First-principles data

compound	symmetry	system	theory	remark	density of states at the Fermi level [states/(eV atom)]
ruthenium monoaluminide	No. 221	randomly distributed substitutional Ru on Al sites, defect-to-lattice-site ratio 11.8:100, corresponding to 24% of the aluminum positions	LDA on PBEsol geometries	run without spin, though such a defect may be magnetic	0.81